{"compound": "LaTi2Ga2", "space_group": "I4/mmm", "method": "PBEsol", "formation enthalpy [eV atom⁻¹]": -0.38}
{"compound": "chalcopyrite copper aluminium diselenide", "method": "LDA", "formation enthalpy [eV atom⁻¹]": -0.57}
{"compound": "NaZnP", "space_group": "P63/mmc", "method": "LDA", "formation enthalpy [eV atom⁻¹]": -0.44}
{"compound": "Sc2InAl2N5", "space_group": "No. 160", "method": "SOGGA", "formation enthalpy [eV atom⁻¹]": -1.24}
{"compound": "Cu2P", "space_group": "No. 225", "method": "LDA", "formation enthalpy [eV atom⁻¹]": -0.11}
{"compound": "CaMgS2O8", "space_group": "R-3", "method": "LDA", "remark": "doubtful: it includes the strain energy of another functional's geometry", "formation enthalpy [eV atom⁻¹]": -2.43}
{"compound": "Ga2BP3", "space_group": "Cmc21", "method": "r2SCAN", "formation enthalpy [eV atom⁻¹]": -0.41}
{"compound": "VMn3Ge2C2", "space_group": "No. 156", "method": "SevenNet-l3i5 (machine-learned potential)", "formation enthalpy [eV atom⁻¹]": -0.18}
{"compound": "TiFe2Si", "space_group": "No. 225", "method": "HSE06", "formation enthalpy [eV atom⁻¹]": -0.32}
{"compound": "Ag2HgBr2I2", "space_group": "No. 1", "method": "LAK", "remark": "doubtful: it includes the strain energy of another functional's geometry", "formation enthalpy [eV atom⁻¹]": -0.58}
{"compound": "Ta2Ir", "space_group": "No. 140", "method": "HSE06", "remark": "doubtful: it includes the strain energy of another functional's geometry", "formation enthalpy [eV atom⁻¹]": -0.54}
{"compound": "MgIn2SiO6", "space_group": "No. 148", "method": "RPA@r²SCAN", "formation enthalpy [eV atom⁻¹]": -2.35}